First-principles data

r2SCAN run on initially bare Ge(100), with buckled dimers (p(2×2)), then modified (added HCl: 1.6 per nm²), recoil ejection of Cl from the surface, kick along the outward normal to the Cl atom, which has 1 Cl-Ge bond to the surface and is outermost, 1.28 nm² cell at 0 K (remark: Bader's method divides the host's own bonds unreliably) finished: average Bader charge on the bonded Ge neighbours prior to recoil = 0.45 e